| Compound | Theory | Volume change on adding the dopant [Å^3] | Residual energy E_res after removing the dopant [eV] | Magnitude of the volume change remaining once the dopant is removed [Å^3] |
|---|---|---|---|---|
| B substituting for Si in atomic layer 2 of the interface between amorphous Ti₀.₅₀Si₀.₅₀ and Si (site 4, coordinated by 1 Ti and 4 Si, sample 15) | r2SCAN meta-GGA | -12.2 | 0.00040 | 0.28 |